{"formula": "freestanding (101)-oriented tetragonal ZrO₂ (P42/nmc) thin film with a thickness of 6 cation layers", "case": "indexed on a 3.6 × 3.6 × 5.2 Å cell, bare, doped with 1 Si for Zr per 45 Å² cell, dopants in the outermost cation layer", "xc": "r²SCAN on r²SCAN+rVV10 geometries", "remark": "not checked against measurements", "solution energy (taking up α-cristobalite and giving off monoclinic ZrO2) [eV per Si]": 0.813, "change on doping in the vacuum-level step (face near the dopants minus far face) [eV]": 0.81}
{"formula": "freestanding (101)-oriented tetragonal Hf₀.₅Zr₀.₅O₂ (P42/nmc) thin film with a thickness of 6 cation layers", "case": "indexed on a 3.6 × 3.6 × 5.2 Å cell, Hf and Zr in alternate planes, bare, doped with 1 Si for Hf per 45 Å² cell, dopants in the second cation layer", "xc": "PBEsol on r²SCAN+rVV10 geometries", "remark": "not checked against measurements", "solution energy (taking up α-cristobalite and giving off monoclinic HfO2) [eV per Si]": 0.606, "change on doping in the vacuum-level step (face near the dopants minus far face) [eV]": 0.16}
{"formula": "a free-standing (-111) film of 6 cation layers cut from monoclinic (P21/c) HfO2", "case": "2×1 cell, bare, doped with 1 Si for Hf per 87 Å² cell, dopants in the second cation layer", "xc": "PBEsol on r²SCAN+rVV10 geometries", "remark": "not checked against measurements", "solution energy (taking up α-cristobalite and giving off monoclinic HfO2) [eV per Si]": 1.958, "change on doping in the vacuum-level step (face near the dopants minus far face) [eV]": -0.05}